| crystal | space group | theory | remark | directionally averaged hole effective mass (harmonic mean) [m_e] |
|---|---|---|---|---|
| ScTiO$_{3}$ | No. 31 | r2SCAN meta-GGA | doubtful: the gap is so narrow that the bands may be inverted | 1.696 |